Calculated properties

formula; functional; new Ni–Si bond length in the first product [angstrom]; Ni-Si Mayer BO (bond formed, product 1); partial atomic charge (Hirshfeld) on Ni in product 1 [e]; length of the newly formed H–C bond in the second product [angstrom]; Mayer's bond order for the new hydrogen-carbon bond in the second-listed product
gas-phase silylation Ni(CH2CHCH2)Cp + SiH4 → Ni(CH2CHCH2)(SiH3) + CpH; ωB97X-D3(BJ); 2.24; 0.82; 0.12; 1.11; 0.92